First-principles data

Task: estimate the CCSD(T)//ωB97X-D3(BJ) result for ion-pair production in the gas phase (e + TiOBr → TiO⁺ + Br⁻ + e) (remark: not checked against measurements; some of this molecule's thresholds have a large triples correction).
Answer: thermodynamic energy threshold E_thr at 0 K 7.61 eV